{"compound": "Al2GaO6Sc", "space_group": "P-3m1, no. 164", "method": "LDA", "average electron effective mass [m₀]": 0.46}
{"compound": "CuIn4Ni2", "space_group": "R-3m, no. 166", "system": "at the lattice parameters of Ni2AuIn4", "method": "r2SCAN", "elastic stiffness constant C33 [GPa]": 88.14, "elastic stiffness constant C44 [GPa]": 32.00, "Poisson's ratio (Voigt–Reuss–Hill average)": 0.352, "longitudinal wave speed cL in a polycrystal [km s⁻¹]": 3.538, "polycrystalline shear wave velocity [km s⁻¹]": 1.692, "ΘD (elastic) [K]": 209.8}